Calculated properties

We ran rev-vdW-DF2 on the band of the O-H stretch of weakly hydrogen-bonded OH bonded to Si (4 modes per cell) at the reacting site before the step O-MoOCl3* + NH3 → O-MoOCl2(NH2)* + HCl (earlier: MoOCl4 binds at O-H and loses Cl as HCl) on α-cristobalite SiO2(101) with 4.9 single silanols per nm² (1.6 nm² cell) (remark: not checked against measurements) and found that its infrared intensity (per cell, field normal to the surface) is 110 km/mol.
When the band of the symmetric N-H stretch of weakly hydrogen-bonded NH2 bonded to Si (one mode per cell) at the reacting site after the step N-HfCl3* + N2H4 → N-HfCl2(NHNH2)* + HCl (earlier: HfCl4 binds at N-H and loses Cl as HCl) on (0001) surface of β-Si3N4 bearing 6.0 NH2 and 6.0 NH per square nanometer (computational cell 1.5 nm² in area) is calculated with rev-vdW-DF2 (remark: not checked against measurements; the product may have lower forms), the infrared intensity (per cell, field normal to the surface) is 5.3 km/mol.
When the band of the rock of GeH2 bonded to two Ge (mixed with the rock of GeH3 bonded to Ge; one mode per cell) at the reacting site after the step Ge2H6(g) → Ge2H5* + H* (at the two atoms of one dimer (bare Ge and bare Ge)) on Si(001)-(2×1) surface terminated with hydrogen except at the reaction site (computational cell 2.4 nm² in area) is calculated with GGA-PBEsol (remark: not checked against measurements; the product may have lower forms), the infrared intensity (per cell, field normal to the surface) is 0.8 km/mol.